## LaY<sub>5</sub>In<sub>3</sub> (space group P6<sub>3</sub>/mcm)
r2SCAN results
saturation magnetic polarisation J<sub>s</sub>: 0.12 T
spin polarization at E<sub>F</sub>: 53 %

## VWMoRu (space group F-43m)
r2SCAN results
saturation magnetic polarisation J<sub>s</sub>: 0.10 T
spin polarization at E<sub>F</sub>: 37 %